Simulation summary

Formula  Symmetry  Case  Theory  Remark  Maximum zone-center phonon frequency (no LO-TO splitting) [cm^-1]
tetragonal Sr₂SiO₄  I4/mmm  -  SevenNet-l3i5 (machine-learned potential)  without LO-TO splitting  579
rhombohedral La₂Rh₃Ge  R-3m  -  PET-OMat-S (machine-learned potential)  without LO-TO splitting  238
Pb3SnSe3Te  R3m  -3% biaxial strain in the (0001) plane, other dimensions held  GGA-PBEsol  without LO-TO splitting  163
FePt2Ni  P4/mmm  -  HSE  without LO-TO splitting  246